Simulation summary

When a (010) slab of sigma-Ni₂P₂O₇ (4.9 Å thin film) is calculated with HISS (remark: not the ground state), the CBM depth below vacuum is 3.56 eV. When a (100) slab of orthorhombic Pb₃O₄ (#55) (6.8 Å thin film) is calculated with HSE06, the CBM depth below vacuum is 4.01 eV.